{"compound": "SnInSc6C2", "space_group": "Fm-3m", "method": "r²SCAN", "remark": "doubtful: it includes the strain energy of another functional's geometry", "Sc3InC–Sc3SnC mixing energy (Pm-3m endmembers as reference) [meV atom⁻¹]": -11.26}